[r²SCAN] Sc2InAlO6 (P-6m2), keeping the Sc2GaAlO6 lattice (remark: doubtful): direction-averaged hole mass m_h (harmonic mean) = 1.476 m_0
[r²SCAN] InGa3Al2N6 (Cm) (remark: doubtful): direction-averaged hole mass m_h (harmonic mean) = 0.653 m_0
[GGA-PBE] K4AgAlSn2 (C2/m) (remark: doubtful: the gap is so narrow that the bands may be inverted): direction-averaged hole mass m_h (harmonic mean) = 0.843 m_0
[DFT-LDA] Ga3AlIn2N6 (P31m), uniaxial [1-100] strain of +3%: direction-averaged hole mass m_h (harmonic mean) = 0.376 m_0
[GGA-PBE] Li6Hf2O7 (C2/c), +2.4% uniaxial strain along [100]: direction-averaged hole mass m_h (harmonic mean) = 1.242 m_0, strain-induced change in total energy = 3.234 meV atom⁻¹, stress along the uniaxial loading direction (positive for tension) = 4.331 GPa
[vdW-DF] AuCuIn2O4 (C2/m), uniaxial [100] strain of -2.4%, laterally clamped (remark: doubtful): direction-averaged hole mass m_h (harmonic mean) = 0.927 m_0
[GLLB-SC] CsAu3O2 (P-3m1), keeping the CsAg3O2 lattice (remark: doubtful): direction-averaged hole mass m_h (harmonic mean) = 0.607 m_0
[vdW-DF2] YGaN2 (P3m1) (remark: doubtful): direction-averaged hole mass m_h (harmonic mean) = 1.691 m_0
[rev-vdW-DF2] hexagonal boron nitride, shear strain of +3.38% between the [11-20] and [1-100] directions (remark: doubtful): direction-averaged hole mass m_h (harmonic mean) = 0.961 m_0
[PBE+D3(BJ)] inverse spinel magnesium gallium oxide (Imma) (remark: doubtful): direction-averaged hole mass m_h (harmonic mean) = 0.890 m_0
[RPBE] PbBi2SnO6 (R3), (10-10) biaxial strain, ε_∥ = +2%, ε_⊥ = 0: direction-averaged hole mass m_h (harmonic mean) = 1.365 m_0
[PBEsol+D3(BJ)] GaBP2 (R3m), under biaxial strain of +1.6% in the (0001) plane: direction-averaged hole mass m_h (harmonic mean) = 0.257 m_0, strain-induced change in total energy = 5.736 meV atom⁻¹, average in-plane normal stress (+ tensile, − compressive) = 3.643 GPa